DFT results

| Crystal | Symmetry | System | experiment | Method | Calculated energy gap [eV] |
|---|---|---|---|---|---|
| (110) Hf2Zr2TiN5 surface | I4mm, No. 107 | 9.0 Å thick film | - | r²SCAN | 0.00 |
| (110) Sr4ZnIn surface | P4/mmm, No. 123 | 5.6 Å thick film | - | r²SCAN | 0.00 |
| SnCdHg2S4 | I-4, No. 82 | - | - | vdW-DF3-opt2 | 0.82 |
| (11-20) Hg3ZnSe2Te2 surface | R3m, No. 160 | 4.4 Å thick film | - | HISS | 2.44 |
| (11-20) LaPd2Ga surface | P63/mmc, No. 194 | 11.0 Å thick film | - | GGA-PBEsol | 0.00 |
| HfAgGe2 | P4/nmm | (101) surface, 3.6 Å film | - | HSE06 | 0.00 |
| ZnCd3Hg2S4Se2 | P1, No. 1 | - | - | mBJ | 1.54 |
| TiPd4Al3 | R-3m, No. 166 | - | - | HSE06 | 0.00 |
| HfAgZn | P4/nmm, No. 129 | - | - | r²SCAN | 0.00 |
| In8Ga4Sb9P3 | Fmm2, No. 42 | - | - | r²SCAN | 0.16 |
| CaZnCdTeO6 | R3, No. 146 | - | - | HSE06 | 3.61 |
| BiSeBr | P3m1, No. 156 | sheet, 4L | bulk BiSeBr (Pnma): optical gap = 1.5 eV (light polarised E parallel to c) | sX-LDA | 1.07 |